Simulation summary

α-cristobalite SiO2(101) with 4.9 Q³ silanols/nm², surface O atom (bonded to Si, and to Al of the adsorbate; 0.3 Å below the adsorbate-free surface's top heavy atom) beside the adsorbed product of the step O-AlMe(OiPr)* + H → O-Al(OiPr)(CH2)* + H2 (earlier: AlMe2(OiPr) monomer binds at O-H and loses Me as CH4), coverage 0.61 × 10¹⁴ cm⁻² by r²SCAN on r²SCAN+rVV10 geometries (remark: the product may have lower forms) → net Bader charge of the oxygen atom in the ground state -1.62 e, QTAIM charge of O in the presence of the core hole, including the hole's charge -0.89 e